Compound & Symmetry & Case & Functional & Remark & Result \\
\hline
BaLaFe$_2$O$_5$ & P4/mmm, no. 123 & - & PBEsol+SOC & doubtful: the k-mesh, or the interpolation on it, may be too coarse & N(E) within ~0.2 eV of E$_F$ 0.406 states/eV per atom \\
NbAu$_2$ & P6/mmm, no. 191 & - & WC & - & N(E) within ~0.2 eV of E$_F$ 0.326 states/eV per atom; average v$_F$ 5.888 10⁵ m/s \\
ordered Hf$_{0.25}$Ti$_{0.75}$Ge & Pmmm, no. 47 & under +1.12% shear between [100] and [010] & LAK & - & N(E) within ~0.2 eV of E$_F$ 0.438 states/eV per atom \\
Mn$_3$Cu & Pmmn, no. 59 & under uniaxial strain of -2.25% in the [001] direction & PBEsol & doubtful & N(E) within ~0.2 eV of E$_F$ 1.063 states/eV per atom; spin polarization near E$_F$ 13.05 %; highest spin moment of any atom 0.988 Bohr magnetons; strain energy 9.334 meV atom⁻¹; σ (uniaxial, tension positive) -8.834 GPa \\
CaCuAsF & P4/nmm & -0.5% uniaxial strain along [100] & HSE06 & - & N(E) within ~0.2 eV of E$_F$ 0.177 states/eV per atom; strain energy 0.113 meV atom⁻¹; σ (uniaxial, tension positive) -0.306 GPa \\
HfIr$_5$Sn$_4$ & P4/mmm, no. 123 & lattice parameters set to HfIr$_5$Al$_4$ values & LAK & - & N(E) within ~0.2 eV of E$_F$ 0.706 states/eV per atom \\
IrPd8 & I4/mmm & - & HSE06 & - & N(E) within ~0.2 eV of E$_F$ 1.165 states/eV per atom \\
NaLiVF$_6$ & P312, no. 149 & - & PBEsol & - & N(E) within ~0.2 eV of E$_F$ 0.839 states/eV per atom; spin polarization near E$_F$ 100 %; highest spin moment of any atom 0.966 Bohr magnetons \\
InB$_3$P$_3$As & Cm, no. 8 & -1% biaxial strain parallel to (001) & r2SCAN & - & N(E) within ~0.2 eV of E$_F$ 0.045 states/eV per atom; strain energy 2.220 meV atom⁻¹; average of the two in-plane principal stresses (tension taken as positive) -2.146 GPa \\
Nb$_2$VNi & Ama2, no. 40 & under uniaxial strain of +1.6% in the [010] direction & OFR2 & - & N(E) within ~0.2 eV of E$_F$ 1.349 states/eV per atom \\
ZrCoCu$_4$ & F-43m, no. 216 & - & HSE06 & - & N(E) within ~0.2 eV of E$_F$ 0.407 states/eV per atom; spin polarization near E$_F$ -23.31 %; highest spin moment of any atom 2.019 Bohr magnetons \\
TaNb9 & P4/mmm & - & LDA & - & N(E) within ~0.2 eV of E$_F$ 1.599 states/eV per atom \\